Calculated properties

Q: What does HSE06 with spin-orbit coupling give for CuInGe2As4 in I-4?
A: The ΔE$_{g}$ (smallest vertical gap minus band gap, HSE06 with SOC) is 0.00 eV and the HSE06 energy gap without minus with spin-orbit interaction is 0.08 eV.

Q: What does HSE06 with spin-orbit coupling give for GeSeS$_{2}$ in R-3?
A: The ΔE$_{g}$ (smallest vertical gap minus band gap, HSE06 with SOC) is 0.04 eV and the HSE06 energy gap without minus with spin-orbit interaction is 0.08 eV.

Task: estimate the HSE06 with spin-orbit coupling result for NaSnTe in P-3m1.
Answer: ΔE$_{g}$ (smallest vertical gap minus band gap, HSE06 with SOC) 0.23 eV, HSE06 energy gap without minus with spin-orbit interaction -0.24 eV and non-SOC HSE06 bandgap 0.00 eV

Q: What does HSE06 with spin-orbit coupling give for Ba$_{4}$Ag$_{2}$PbBi$_{2}$Te$_{4}$Se$_{2}$ in R-3m?
A: The ΔE$_{g}$ (smallest vertical gap minus band gap, HSE06 with SOC) is 0.14 eV, the HSE06 energy gap without minus with spin-orbit interaction is 0.08 eV and the non-SOC HSE06 bandgap is 0.21 eV.

Q: What does HSE06 with spin-orbit coupling give for RbSnAs in P6$_{3}$mc?
A: The ΔE$_{g}$ (smallest vertical gap minus band gap, HSE06 with SOC) is 0.06 eV and the HSE06 energy gap without minus with spin-orbit interaction is 0.06 eV.

Task: estimate the HSE06 with spin-orbit coupling result for Pd3As2S6 in P-3m1.
Answer: ΔE$_{g}$ (smallest vertical gap minus band gap, HSE06 with SOC) 0.34 eV and HSE06 energy gap without minus with spin-orbit interaction 0.00 eV

Task: estimate the HSE06 with spin-orbit coupling result for La$_{3}$SbTe$_{3}$ in R3c.
Answer: ΔE$_{g}$ (smallest vertical gap minus band gap, HSE06 with SOC) 0.00 eV and HSE06 energy gap without minus with spin-orbit interaction 0.15 eV

Q: What does HSE06 with spin-orbit coupling give for RbSnSb in P63mc?
A: The ΔE$_{g}$ (smallest vertical gap minus band gap, HSE06 with SOC) is 0.06 eV and the HSE06 energy gap without minus with spin-orbit interaction is 0.15 eV.

Task: estimate the HSE06 with spin-orbit coupling result for hexagonal cadmium telluride.
Answer: ΔE$_{g}$ (smallest vertical gap minus band gap, HSE06 with SOC) 0.00 eV and HSE06 energy gap without minus with spin-orbit interaction 0.30 eV

Q: What does HSE06 with spin-orbit coupling give for Na$_{3}$PbS in R-3m?
A: The ΔE$_{g}$ (smallest vertical gap minus band gap, HSE06 with SOC) is 0.14 eV, the HSE06 energy gap without minus with spin-orbit interaction is -0.51 eV and the non-SOC HSE06 bandgap is 0.00 eV.

Q: What does HSE06 with spin-orbit coupling give for Tl7InO12 in R-3?
A: The ΔE$_{g}$ (smallest vertical gap minus band gap, HSE06 with SOC) is 0.04 eV and the HSE06 energy gap without minus with spin-orbit interaction is 0.02 eV.

Task: estimate the HSE06 with spin-orbit coupling result for TlAuSe in Pmma.
Answer: ΔE$_{g}$ (smallest vertical gap minus band gap, HSE06 with SOC) 0.36 eV and HSE06 energy gap without minus with spin-orbit interaction 0.21 eV

Q: What does HSE06 with spin-orbit coupling give for antiperovskite Ca3BiN in Pm-3m?
A: The ΔE$_{g}$ (smallest vertical gap minus band gap, HSE06 with SOC) is 0.00 eV and the HSE06 energy gap without minus with spin-orbit interaction is 0.42 eV.

Q: What does HSE06 with spin-orbit coupling give for AcBiOTeS in P4/nmm?
A: The ΔE$_{g}$ (smallest vertical gap minus band gap, HSE06 with SOC) is 0.00 eV and the HSE06 energy gap without minus with spin-orbit interaction is 0.63 eV.

Q: What does HSE06 with spin-orbit coupling give for bismuth monobromide in P-3m1?
A: The ΔE$_{g}$ (smallest vertical gap minus band gap, HSE06 with SOC) is 0.24 eV, the HSE06 energy gap without minus with spin-orbit interaction is -0.96 eV and the non-SOC HSE06 bandgap is 0.00 eV.

Task: estimate the HSE06 with spin-orbit coupling result for ZnIn$_{2}$As$_{2}$Te in Imm2.
Answer: ΔE$_{g}$ (smallest vertical gap minus band gap, HSE06 with SOC) 0.00 eV and HSE06 energy gap without minus with spin-orbit interaction 0.18 eV

Q: What does HSE06 with spin-orbit coupling give for Cd$_{2}$InSbTe$_{2}$ in Imm2?
A: The ΔE$_{g}$ (smallest vertical gap minus band gap, HSE06 with SOC) is 0.00 eV and the HSE06 energy gap without minus with spin-orbit interaction is 0.27 eV.

Q: What does HSE06 with spin-orbit coupling give for TlAgPb2Te2 in P3m1?
A: The ΔE$_{g}$ (smallest vertical gap minus band gap, HSE06 with SOC) is 0.24 eV, the HSE06 energy gap without minus with spin-orbit interaction is -0.44 eV and the non-SOC HSE06 bandgap is 0.00 eV.